ωB97X-D3(BJ) predicts that the WCl5···H2O2 precursor complex on the gas-phase protolysis pathway to W(OOH)Cl4 + HCl (doublet state) has an entropy change from the isolated reactants at 298 K and 1 bar of -155.8 J/(mol K), a q_Hirshfeld (first reactant fragment) of -0.15 e and a net spin population on the first reactant fragment of 0.98.